Calculated properties

formula, space group, case, functional, remark, substitution energy [eV]
GeCu₂O₄, "C2/c, monoclinic", "Cr replacing Ge (Cr_Ge), 1 in 4", MS2, doubtful: it includes the strain energy of another functional's geometry, -0.72
L12 Fe₃Ge, -, "In replacing Ge (In_Ge), 1 in 8", MACE-MPA-0 (machine-learned potential), -, 1.31